Computed values

## Na$_{2}$LiTiF$_{6}$ [P2$_{1}$/c]
r2SCAN+U, with HSE06's ε∞ results
static dielectric constant: 8

## MgGa$_{2}$SnN$_{4}$ [I$\bar{4}$2m]
r2SCAN results
static dielectric constant: 10

## Mg3MoO6 [R3]
r2SCANh results
static dielectric constant: 17

## wurtzite-kesterite Ag$_{2}$ZnSiS$_{4}$
r2SCAN+rVV10 results
static dielectric constant: 8

## Zr3TiSn4O12 [Pm]
r2SCANh results
static dielectric constant: 26

## Tl$_{2}$SeBr$_{6}$ [I4/m]
HSEsol results
static dielectric constant: 24

## KCaSiO$_{3}$(OH) [P2$_{1}$]
r2SCANh results
static dielectric constant: 9

## Ba$_{4}$Ti$_{3}$O$_{10}$ [Fmm2]
r2SCANh results
static dielectric constant: 35

## Sc$_{3}$GaO$_{6}$ [R$\bar{3}$]
r2SCANh results
static dielectric constant: 13

## ilmenite-type MgSnO$_{3}$ [R$\bar{3}$]
PBE0 results
static dielectric constant: 10
experiment: MgSnO3 (phase not stated): static permittivity 33 (ceramic, 293 K, at 1 MHz)

## Ag$_{2}$HgO$_{2}$ [P4$_{3}$2$_{1}$2]
HSE06 results
static dielectric constant: 8

## Ba$_{2}$V$_{2}$O$_{7}$ [P$\bar{1}$]
r2SCANh results
static dielectric constant: 10
experiment: static permittivity 7 (ceramic, microwave frequency, sintered at 950 C)